Calculated properties

[DFT-LDA] Ca2N2F (C2/c), on the lattice of Ba2N2F: density of states within about 0.2 eV of the Fermi level = 0.460 states/eV per atom
[DFT-LDA] orthorhombic WRuCoPt (Pmmm), fixed WRuCoNi cell: density of states within about 0.2 eV of the Fermi level = 0.805 states/eV per atom, mean Fermi velocity = 3.258 10⁵ m/s, largest spin moment on one atom = 0.000 μB